| formula | space group | system | theory | remark | result |
|---|---|---|---|---|---|
| pristine Mo(110) compared to a-SiO$_{2}$ with a surface OH density of 4.1 per nm² | - | initial uptake of HfCl4 after the inhibitor aniline (100 Pa; a layer with a one-molecule gap in each cell wherever it stays), precursor gas at 10 Pa | transition-state theory on r²SCAN+rVV10 (no better than guessing on published processes) | this method missed its lab check on sticking probabilities; first steps on ideal surfaces, not a film's selectivity; one patch of a glass that a learned potential made; the slab has a lower form; this approach missed its lab check on selectivity; uptake on Mo(110) may be too high | log10 of the uptake selectivity for Mo(110) over SiO$_{2}$ (ratio of rates) at 150 °C 0.0; log10 of the uptake selectivity for Mo(110) over SiO$_{2}$ (ratio of rates) at 250 °C 0.0; log10 of the uptake selectivity for Mo(110) over SiO$_{2}$ (ratio of rates) at 350 °C 0.0 |
| P adatoms on the Si-terminated (011) surface of MnP-type RhSi (axes b < a < c) | - | in-plane cell area 1.58 nm² | RPBE//rev-vdW-DF2 | not checked against measurements; at best metastable in rev-vdW-DF2 | adsorbate formation energy averaged over the layer, 16.4 nm⁻², with chemical potentials set by PH$_{3}$(g) and H$_{2}$(g) -0.02 eV |
| ferroelectric Pca2_1 Hf$_{0.5}$Zr$_{0.5}$O$_{2}$(111) film sandwiched between Ru(0001) electrodes under short-circuit conditions | - | 6 cation planes thick, ordered alloy, hcp Ru strained to fit the film, abrupt single-domain model, polarization counted from cubic fluorite, polarized from bottom to top, with one O vacancy just above cation plane 5 from the bottom (by its place in the cubic fluorite), on a site that is threefold in the bulk, one per 45 Å², neutral cell, planes counted from the interface that the polarization points away from | r²SCAN+rVV10 | not checked against measurements | polar cation–anion off-centring along the film normal in cation layer 1 0.12 Å; polar cation–anion off-centring along the film normal in cation layer 2 0.15 Å; polar cation–anion off-centring along the film normal in cation layer 3 0.14 Å; polar cation–anion off-centring along the film normal in cation layer 4 0.13 Å; polar cation–anion off-centring along the film normal in cation layer 5 0.13 Å; polar cation–anion off-centring along the film normal in cation layer 6 0.44 Å |
| melt-quenched amorphous InGaZnO$_{4}$ (quench rate 3 K/ps) | - | Ga atom (bonded to 4 O; 3.98 Å from the defect) at an O vacancy (charge 0; the missing O was bonded to 3 In; nearest metals In at 1.9 Å, In at 2.0 Å, In at 2.1 Å, Zn at 2.9 Å and Ga at 3.4 Å) | r2SCAN meta-GGA | such values missed their lab check; a learned potential made the glass; the sign means little, as η is near 1 | ⁷¹Ga quadrupole coupling C_Q (eQV_zz/h) 15.4 MHz; EFG asymmetry parameter η 0.90 |
| clean GaAs(001)-(2×4)β2 | - | reaction PH2C(CH3)3(g) → PHC(CH3)3* + H* (dissociative adsorption; PHC(CH3)3 goes to the Ga atom and H to the As atom) at a threefold atom at the trench's edge and the dimer atom that it bears (bare Ga and bare As), A = 2.55 nm² per surface cell | RPBE//r²SCAN+rVV10 | not checked against measurements | binding energy before reaction (negative if bound) -0.29 eV; reaction energy with the separated reactants as the zero of energy, to the product 0.37 eV |
| gas-phase dissociative electron attachment e⁻ + GaMe(iBu) → GaMe + iBu⁻ | - | - | CCSD(T)//ωB97X-D3(BJ) | not checked against measurements | thermodynamic energy threshold E$_{thr}$ at 0 K 1.17 eV |
| GeBr$_{2}$ + O channel of gas-phase GeOBr$_{2}$ dissociation | - | - | ωB97M-V//ωB97X-D3(BJ) | not checked against measurements | bond dissociation energy D_0 3.24 eV |
| the gas-phase reaction CH3CHCH2 → CH2CH + CH3 | - | - | optB88-vdW//PBE0-D3(BJ) | not checked against measurements | molar enthalpy of reaction at 298 K 408.8 kJ mol⁻¹ |
| diniobium nitride | P$\bar{3}$1m, trigonal | vacancy-mediated W diffusion, Nb-site species + V_Nb pair, chemical-potential range cut off by elemental precipitation or spontaneous vacancies, stability against other compounds not imposed | r2SCAN meta-GGA | this method missed its lab check; diffusion in real samples may be far faster | Q with thermal equilibrium vacancies (Nb-rich limit) 6.34 eV; Q with thermal equilibrium vacancies (N-rich limit) 4.76 eV |
| rupture of the Si–O bond of the HSQ model compound SiH$_{3}$–OSiH$_{3}$ by the OH⁻ anion in aqueous media | - | associative pathway, 3 additional explicit waters, etchant concentration 1 mol/L | DLPNO-CCSD(T)/CBS//B3LYP-D4 plus ωB97M-V/SMD solvation | this method missed its lab check; in ωB97M-V/SMD it lies below a neighboring minimum, so is no barrier from that side | activation free energy ΔG‡ from the isolated reactants to TS1 at 25 °C (H transfer with formation of the Si-O bond) 38.3 kJ mol⁻¹ |
| a-Ta$_{2}$O$_{5}$ (4.7 OH/nm²) | - | HfCl4 adsorbed on a full inhibitor layer of bis(dimethylamino)dimethylsilane (bound by SiMe2(NMe2)2 + H* → SiC4H12N* + C2H7N; 3.1 per nm²), A = 1.27 nm² per cell | transition-state theory on ωB97M-V//r²SCAN+rVV10 | not checked against measurements; one patch of a glass that a learned potential made; the slab has a lower form; with estimated vibrations | log10 of the first-order rate constant for molecular desorption in s⁻¹ at 150 °C 12.0; log10 of the first-order rate constant for molecular desorption in s⁻¹ at 250 °C 12.9 |
| intermediate IM2 in the attack of H$_{2}$SO$_{4}$ on Si(OSiH$_{3}$)$_{2}$F-OSiH$_{3}$ (a molecular model of SiO$_{2}$) leading to Si–O cleavage in water | - | 3 further explicit waters, etchant at 1 mol/L, its parts already together, associative path; at this point: adduct | B3LYP-D4/C-PCM | - | r(Si–O_leaving) 1.918 Å |
| I adatom layer on NiSi(111) terminated by both Ni and Si atoms | - | in-plane cell area 1.16 nm² | RPBE//rev-vdW-DF2 | not checked against measurements | integral formation energy per adsorbate at 6.0 nm⁻², referred to gaseous I2 -0.79 eV; integral formation energy per adsorbate at 6.9 nm⁻², referred to gaseous I2 -0.65 eV; integral formation energy per adsorbate at 7.8 nm⁻², referred to gaseous I2 -0.51 eV |
| gaseous SiF3(OAc)⁻ | - | doublet, anion of: (acetato)trifluorosilane | ωB97X-D3(BJ) | - | minimum center–ligand bond length r(Si–F) 1.628 Å; longest Si(center)–F(ligand) distance 1.655 Å; minimum center–ligand bond length r(Si–O) 1.717 Å; longest Si(center)–O(ligand) distance 1.806 Å; θ$_{min}$(F–Si–F) 93 deg; ∠(F–Si–F)_max 110 deg |
| α-cristobalite SiO$_{2}$(101) surface with 4.9 single silanol groups per nm² | - | Si atom (in C2H9N2Si; bonded to N and 2 C, and to O of the surface) of the adsorbed product of the step O-SiMe2(NMe2)* + N2H4 → O-SiMe2(NHNH2)* + HNMe2 (earlier: SiMe2(NMe2)2 binds at O-H and loses NMe2 as HNMe2), coverage = 0.61/nm2 | HSE06 ΔSCF on r²SCAN+rVV10 geometries | not checked against measurements; the product may have lower forms | ΔE$_{b}$(Si 2p3/2) vs. gas-phase (CH3)2Si[N(CH3)2]2 (Si bonded to 2 N and 2 C) 1.01 eV |
| the reaction CH3O* → HCHO* + H* on Si-terminated C49-TiSi2(021) (axes a < c < b) | - | - | rev-vdW-DF2 | this method missed its lab check | E$_{TS}$ − E$_{IS}$, with the adsorbed reactant as initial state 1.68 eV |
| tetragonal (P42/nmc) Hf0.5Zr0.5O2 with S on 6.25% of the anion sites | - | relaxed lattice parameters and positions (zero stress), one Hf$_{16}$Zr$_{16}$O$_{60}$S$_{4}$ SQS, no configurational averaging | r²SCAN+rVV10 | the tetragonal cell is distorted, and is tetragonal only on average | volume per cation site 35.18 Å^3 |
| amorphous In2O3 | - | O atom (bonded to 4 In; to 3 In without the defect; 2.99 Å from the defect) at interstitial H (charge -1; as a hydroxyl; nearest metals In at 2.6 Å, In at 2.7 Å, In at 2.7 Å, In at 3.2 Å and In at 3.2 Å) | r2SCAN meta-GGA | not checked against measurements; a learned potential made the glass; it may ionize in a larger cell; metals trap two of the electrons, and in HSE06 such forms are almost never as stable as charge +1; includes a lasting rearrangement of the glass; without the cell's charged background, about 0.2 eV higher per unit of positive charge; with the core hole its sign may differ | initial-state O 1s binding energy relative to the average for oxygen in the defect-free film -0.01 eV; initial-state contribution to the O 1s binding energy shift, referenced to the same atom with no defect present 0.14 eV |
| V_O+H complex in a-InZnO with In:Zn = 2:1 | - | mean over 5 sites with 3 In around the site, Fermi level at the conduction band minimum, against ½O2 and ½H2 | HSE06 hybrid DFT | a learned potential made the glass; not checked against measurements | formation energy in charge state +1 2.30 eV |
| hydroxylated (0001) surface of α-Al$_{2}$O$_{3}$ with a bridging OH density of 15.3 nm⁻² | - | O atom (bonded to O of the surface; accepting 2 H bonds from O) of adsorbed atomic O, coverage = 0.73/nm2 | PBEsol ΔSCF on r²SCAN+rVV10 geometries | less sure, as electrons probably drifted into a level that the hole pulls down | O 1s core-electron binding energy (CEBE) from the adsorbate-free substrate's vacuum level on a scale anchored to one measured line 535.08 eV; ΔE$_{B}$(O 1s) relative to the substrate line 0.74 eV |
| CaTiO$_{3}$ (perovskite, 8 f.u. cell, 1 Ta in place of Ti, 1 N in place of O) | - | zero-stress geometry in P1, lowest-energy atomic arrangement found, axes chosen so that a$_{pc}$ ≤ b$_{pc}$ ≤ c$_{pc}$ | r²SCAN+rVV10 | this method missed its lab check; functionals disagree on how polar it is; the cell is polar, so this may be a frozen ferroelectric's response | soft-mode frequency along the a axis 64 cm^-1; frequency of the soft mode polarized along b 64 cm^-1; soft-mode frequency (E ∥ c) 80 cm^-1; soft-mode fraction of the ionic dielectric constant along a 0.17; soft-mode fraction of the ionic dielectric constant along b 0.47; ratio of the soft-mode dielectric strength to the ionic permittivity along c 0.46 |
| aqueous half-reaction [Cu(OH)2(H2O)3] + e⁻ ⇌ [Cu(OH)2]⁻ + 3 H2O | - | - | ωB97M-V/SMD//B3LYP-D4 with 12 explicit outer waters | the method's mean absolute error on like measurements is 0.19 V | standard potential E° vs. SHE -0.06 V |
| single K atom on suspended 1H-MoS$_{2}$ monolayer with a 21.8° 5-7 tilt grain boundary having Mo-Mo bonds | - | - | rev-vdW-DF2 on r²SCAN+rVV10 geometries | not checked against measurements | ΔE‡ for passage through the sheet, relative to the landing site 7.60 eV |
| bare TiN(100) | - | C atom (in C8H10O2Ru; bonded to 2 H, C and Ru; one of 2 alike) of the adsorbed product of the step Ru(dmbd)(CO)3 → Ru(dmbd)(CO)2* + CO* (dmbd = 2,3-dimethylbutadiene), coverage 0.86 per nm² | r²SCAN on r²SCAN+rVV10 geometries | the product may have lower forms | ground-state partial charge on C from Bader analysis -0.19 e; highest minus lowest initial-state C 1s core-level shift (CLS) among like atoms 0.27 eV |